DFT results

According to r2SCAN+rVV10, a Fe-for-Co substitution in cubic B6 Co4 O13 in I4̄3m (on 1 of 8 sublattice sites) (remark: not the ground state; doubtful: the run may have ended in a false, metastable or unconverged electronic or spin state) has a substitution energy of 0.14 eV.

At the PBEsol level, a Nb-for-Si substitution in beta-Sr₂SiO₄ (on 1 of 4 sublattice sites) shows a substitution energy of 3.06 eV.

According to rev-vdW-DF2, a Cl-for-O substitution (site 3 of 3) in tetragonal Ba3 K1 Nb4 O12 in P4/mmm (on 1 of 24 sublattice sites) (remark: doubtful: it includes the strain energy of another functional's geometry) has a substitution energy of 4.22 eV.

According to r2SCAN, a Hf-for-Ca substitution (8-fold site) in tetragonal Ag5 Ca4 Mg1 in P4/mmm (on 1 of 16 sublattice sites) has a substitution energy of 1.06 eV.

According to r2SCAN, a Sn-for-In substitution in orthorhombic Au2 In1 Mg3 in Pmc2₁ (on 1 of 4 sublattice sites) has a substitution energy of 0.29 eV.

According to MACE-MPA-0 (machine-learned potential), Zn substituting for Hg in CsRbCdHgSb2 in P3m1 (1 in 4) has a substitution energy of -0.03 eV.

According to HSE06, a Rh-for-Ge substitution (site 1 of 2) in trigonal Ge1 Pt2 in P31m (on 1 of 9 sublattice sites) has a substitution energy of 3.28 eV.

At the rVV10 level, a Ta-for-Hf substitution in cubic Fe4 Hf1 Pt1 in F4̄3m (on 1 of 4 sublattice sites) (remark: doubtful: it includes the strain energy of another functional's geometry) shows a substitution energy of 0.51 eV.